First-principles data

## ordered In0.25Al0.75P (P-43m), Ir dopant on an In site, atomically ordered alloy
DFT (r2SCAN) results
Bader charge of the Ir atom in charge state +2: -0.13 e
Bader charge of the Ir atom in charge state +1: -0.12 e